Calculated properties

## amorphous Ga-Zn oxide (Ga:Zn = 5:1), O atom (bonded to 3 Ga; 3.17 Å from the defect) at interstitial H (charge -1; as H on metal; nearest metals Ga at 1.7 Å, Zn at 1.7 Å, Ga at 3.0 Å, Ga at 3.1 Å and Ga at 3.2 Å)
LAK on r2SCAN geometries results
remark: such values missed their lab check; a learned potential made the glass; usually not the lowest form at this charge; includes a lasting rearrangement of the glass
¹⁷O quadrupolar coupling constant C_Q: 4.66 MHz

## amorphous In-Ga mixed oxide with a molar In-to-Ga ratio of 1:2, O atom (bonded to 3 Ga; 3.49 Å from the defect) at interstitial H (charge -1; as a hydroxyl; nearest metals Ga at 2.4 Å, In at 2.8 Å, Ga at 2.9 Å, Ga at 3.1 Å and Ga at 3.4 Å)
r2SCAN results
remark: such values missed their lab check; a learned potential made the glass; metals trap two of the electrons, and in HSE06 such forms are almost never as stable as charge +1
¹⁷O quadrupolar coupling constant C_Q: 6.09 MHz
electric field gradient asymmetry parameter: 0.50